aqueous [Ce(H3SiO4)(OH)(H2O)6]⁺, square antiprismatic, doublet, ligand bound by 1 O, protonated at O ×3; ligand, in any protonation state: silicate by B3LYP-D4/C-PCM with 12 explicit outer waters -> ⟨r(Ce–O_lig)⟩ 2.333 Å, mean Ce–O(hydroxido) bond length 2.369 Å, mean Ce–O(water) bond distance 2.691 Å, total number of HBs donated to the outer solvating waters 12, number of H-bonds accepted by the solute from the outer waters 9